Simulation summary

| crystal | functional | d_TS(C-H), breaking bond [Å] | ν‡ (magnitude of the imaginary frequency, fixed slab) [1/cm] | net adsorbate charge at the transition state from Bader analysis [e] | change in forward activation energy on including zero-point energy [eV] |
|---|---|---|---|---|---|
| side-chain bond scission in cyclo[C(C(CH2)(CH3))CHCHC(CH3)CHCH]* to form cyclo[C(C(CH)(CH3))CHCHC(CH3)CHCH]* and H* on Ru(0001) | rev-vdW-DF2 | 1.61 | 868 | -0.70 | -0.14 |
| the reaction MoO2(C2H5)Cl* → MoO2(C2H4)Cl* + H* on Mo(110) | rev-vdW-DF2 | 1.48 | 745 | -2.53 | -0.12 |